First-principles data

Crystal; Case; Method; Remark; Result
non-crystalline LaAlO₃; one N2 molecule, bottleneck of one cell, d(center–nearest atom) = 1.44 Å in the unperturbed host, guest–host d_min = 2.56 Å for N···O; r²SCAN+rVV10; "not checked against measurements; a learned potential made the glass; bonds of the glass change; what the saddle joins is unconfirmed; the barrier is only a lower bound for its path; a lower path may be missing; counted from a lower form of the glass; the top is approximate, as no saddle converged"; migration energy Em (deepest site to the peak of the lowest-barrier path across the glass) 2.41 eV
non-crystalline WO₃; one N2 molecule, bottleneck of one cell, d(center–nearest atom) = 2.89 Å in the unperturbed host, guest–host d_min = 3.00 Å for N···O; r²SCAN on r²SCAN+rVV10 geometries; "not checked against measurements; a learned potential made the glass; its cells are open ones, with large voids; what the saddle joins is unconfirmed; a lower path may be missing; counted from a lower form of the glass; the top is approximate, as no saddle converged"; migration energy Em (deepest site to the peak of the lowest-barrier path across the glass) 0.09 eV
amorphous TiSi2O6; one Xe atom; r²SCAN+rVV10; "not checked against measurements; a learned potential made the glass; in some cells counted from a lower form of the glass"; "median diffusion barrier over 5 cells (highest point on the lowest-barrier path through the glass, relative to the lowest-energy site) 2.93 eV; ZPVE-corrected diffusion energy barrier (top of the easiest percolation path through the glass, lowest-energy site taken as zero, median over 5 cells) 2.94 eV"
amorphous SiOₓ with x = 1.5 (modelled as Si44O66); one N2 molecule; PBE0-D3(BJ) on r²SCAN+rVV10 geometries; "not checked against measurements; the glass is a bond-switching model; in some cells the top is approximate, as no saddle converged, or a lower site may be missing"; median diffusion barrier over 5 cells (highest point on the lowest-barrier path through the glass, relative to the lowest-energy site) 1.30 eV
borosilicate glass with a 4:15 molar ratio of boron to silicon (model composition Si₃₀B₈O₇₂); one CO2 molecule; PBE0-D3(BJ) on r²SCAN+rVV10 geometries; "not checked against measurements; the glass is a bond-switching model; in some cells a lower site may be missing"; median diffusion barrier over 5 cells (highest point on the lowest-barrier path through the glass, relative to the lowest-energy site) 1.36 eV